Calculated properties

| Formula | Case | Method | Result |
|---|---|---|---|
| substitutional B–Sc pair on Al sites at the 180° (10-10) domain wall of wurtzite AlN | the zigzag inversion boundary IDB*, charge 0, defect at (0.333, 0.667, 0) and (-0.667, -0.333, 0) of the non-polar parent's cell, one defect per 93 Å² of wall | r2SCAN+rVV10 | minimum bond length at Sc in the domain where the defect is lowest in energy 2.02 Å; net Bader charge of Sc in the lower-energy domain 1.88 e |
| Sc impurity replacing Hf at the 180° DW on (100) in the polar o-phase (Pca2_1) of HfO₂ | with the tetragonal pattern kept and the polar layers in register, charge -1, defect at (0, 0, 0) of the non-polar parent's cell, one defect per 51 Å² of wall | r2SCAN+rVV10 | shortest bond length of Sc at its most favourable position at the domain wall 2.04 Å; net atomic charge of Sc from Bader analysis, most stable site at the DW 2.13 e; minimum bond length at Sc in the domain where the defect is lowest in energy 2.04 Å; net Bader charge of Sc in the lower-energy domain 2.14 e |
| Sc in place of Al paired with a vacancy of N at the 180° domain wall on (21-30) in wurtzite AlN | an IDB* with a kink every 2½ cells, whose step moves those kinks, charge +1, defect at (0.333, 0.667, 0) and (0.333, 0.667, 0.5) of the non-polar parent's cell, one defect per 82 Å² of wall | r2SCAN+rVV10 | shortest bond length of Sc at its most favourable position at the domain wall 2.00 Å; net atomic charge of Sc from Bader analysis, most stable site at the DW 1.85 e; minimum bond length at Sc in the domain where the defect is lowest in energy 2.01 Å; net Bader charge of Sc in the lower-energy domain 1.80 e |
| double Sc-for-Ga substitution, as a pair, at the (21-30)-plane 180° domain wall in wurtzite GaN | an IDB* with a kink every 2½ cells, whose step moves those kinks, charge 0, defect at (0.333, 0.667, 0) and (-0.667, -0.333, 0) of the non-polar parent's cell, one defect per 87 Å² of wall | r2SCAN+rVV10 | shortest bond length of Sc at its most favourable position at the domain wall 2.03 Å; net atomic charge of Sc from Bader analysis, most stable site at the DW 1.89 e; minimum bond length at Sc in the domain where the defect is lowest in energy 2.04 Å; net Bader charge of Sc in the lower-energy domain 1.89 e |
| Sc_Ga + O_N complex at the (10-10)-plane 180° domain wall in wurtzite GaN | the zigzag inversion boundary IDB*, charge +1, defect at (0.333, 0.667, 0) and (-0.333, 0.333, 0) of the non-polar parent's cell, one defect per 99 Å² of wall | r2SCAN+rVV10 | shortest bond length of Sc at its most favourable position at the domain wall 2.02 Å; net atomic charge of Sc from Bader analysis, most stable site at the DW 1.92 e; shortest bond length of O at its most favourable position at the domain wall 1.96 Å; net atomic charge of O from Bader analysis, most stable site at the DW -1.38 e; minimum bond length at Sc in the domain where the defect is lowest in energy 2.03 Å; net Bader charge of Sc in the lower-energy domain 1.92 e |
| Sc_Al + O_N complex at the (10-10)-plane 180° domain wall in wurtzite AlN | the zigzag inversion boundary IDB*, charge +1, defect at (0.333, 0.667, 0) and (-0.333, 0.333, 0) of the non-polar parent's cell, one defect per 93 Å² of wall | r2SCAN+rVV10 | shortest bond length of Sc at its most favourable position at the domain wall 2.00 Å; net atomic charge of Sc from Bader analysis, most stable site at the DW 1.90 e; shortest bond length of O at its most favourable position at the domain wall 1.88 Å; net atomic charge of O from Bader analysis, most stable site at the DW -1.72 e; minimum bond length at Sc in the domain where the defect is lowest in energy 2.01 Å; net Bader charge of Sc in the lower-energy domain 1.90 e |
| tetragonal PbTiO₃:Sc (Sc_Ti at a head-to-tail 90° DW, wall plane (101)) | charge -1, defect at (0.5, 0.5, 0.5) of the non-polar parent's cell, one defect per 89 Å² of wall | r2SCAN+rVV10 | shortest bond length of Sc at its most favourable position at the domain wall 2.01 Å; net atomic charge of Sc from Bader analysis, most stable site at the DW 2.09 e; minimum bond length at Sc in the domain where the defect is lowest in energy 1.97 Å; net Bader charge of Sc in the lower-energy domain 2.08 e |